Computed values

Compound & Symmetry & Method & Result & measured \\
\hline
trigonal InSe & P3̄m1 & r2SCAN+rVV10 & density 5.47 g/cm³; energy above competing phases -37 meV/atom; cohesive energy 3.32 eV/atom & InSe (rhombohedral, R3m): density 5.59 g/cm³ \\
PbFCl-type CaClH & P4/nmm & r2SCAN & density 2.54 g/cm³; cohesive energy 3.65 eV/atom & density 2.45 g/cm³ (PbClF type, 298 K) \\
triclinic Li₂Mo₃S₄ & P1̄ & r2SCAN & density 4.77 g/cm³; energy above competing phases 39 meV/atom; cohesive energy 4.58 eV/atom & - \\
AgGaTeSe & I212121 & r2SCAN+rVV10 & density 5.85 g/cm³; energy above competing phases 14 meV/atom; cohesive energy 3.23 eV/atom & - \\
monoclinic F₅RbSi & C2 & r2SCAN+rVV10 & density 2.76 g/cm³; energy above competing phases 44 meV/atom; cohesive energy 4.84 eV/atom & - \\
hexagonal C₄Hf₂Pb₂SnZr₄ & P6̄m2 & r2SCAN & density 9.49 g/cm³; energy above competing phases 24 meV/atom; cohesive energy 6.58 eV/atom; states at Fermi level 0.25 per eV per atom & - \\
trigonal BaBi₂O₁₂Te₂ & P3̄ & r2SCAN+rVV10 & density 6.34 g/cm³; energy above competing phases 154 meV/atom; cohesive energy 4.01 eV/atom & - \\
triclinic As₆GdIn₁₇Se₃₆ & P1 & r2SCAN+rVV10 & density 5.45 g/cm³; energy above competing phases 42 meV/atom; cohesive energy 3.31 eV/atom & - \\